First-principles data

With SevenNet-l3i5 (machine-learned potential), we obtain for Ge1 O8 Si2 Sn1 (P3, No. 143) an enthalpy of formation of -2.10 eV/atom. Calculations on ordered Ge0.5Si0.5O2 (C222_1, No. 20) with r2SCAN (remark: doubtful: it includes the strain energy of another functional's geometry) yield an enthalpy of formation of -2.37 eV/atom. With MACE-MPA-0 (machine-learned potential), we obtain for Ta3Nb3C2N4 (Cm) an enthalpy of formation of -0.88 eV/atom. With r2SCAN+D3(BJ), we obtain for a sheet of delta-GaSe (P63mc) (1 layer) an enthalpy of formation of -0.63 eV/atom. Calculations on Al1 In1 Se3 (R32, No. 155) with MACE-MPA-0 (machine-learned potential) yield an enthalpy of formation of -0.58 eV/atom. With MACE-MPA-0 (machine-learned potential), we obtain for ordered Ta0.5Nb1.5O5 (Pm, No. 6) an enthalpy of formation of -2.81 eV/atom. Calculations on ordered Si0.375Ge0.625 (Cm, No. 8) with r2SCAN yield an enthalpy of formation of 0.09 eV/atom. Calculations on Cs2LiVO4 (Cmc21) with r2SCAN+rVV10 (remark: doubtful: it includes the strain energy of another functional's geometry) yield an enthalpy of formation of -2.53 eV/atom. With MACE-MPA-0+D3(BJ) (machine-learned potential), we obtain for Cl1 Re3 S4 (P-1, No. 2) an enthalpy of formation of -0.69 eV/atom. With PBE, we obtain for B2 Mn1 Nb1 (Amm2, No. 38) an enthalpy of formation of -0.55 eV/atom. With PBE, we obtain for ordered PtGe0.5Si0.5 (P2_1/m, No. 11) an enthalpy of formation of -0.56 eV/atom. With revPBE, we obtain for Al3 Au1 Co2 Cu1 In3 (Pm, No. 6) an enthalpy of formation of -0.09 eV/atom. With r2SCAN+D3(BJ), we obtain for InGaSe2 (P-3m1) (remark: doubtful: it includes the strain energy of another functional's geometry) an enthalpy of formation of -0.65 eV/atom. With PET-OMat-S (machine-learned potential), we obtain for Zn4Hg5S3Te6 (P1) an enthalpy of formation of -0.29 eV/atom. Calculations on ordered InSe0.25S0.75 (Pm, No. 6) with PBEsol yield an enthalpy of formation of -0.52 eV/atom. Calculations on Ge1 In2 O7 Si1 (Cm, No. 8) with PBE (remark: doubtful: it includes the strain energy of another functional's geometry) yield an enthalpy of formation of -1.88 eV/atom.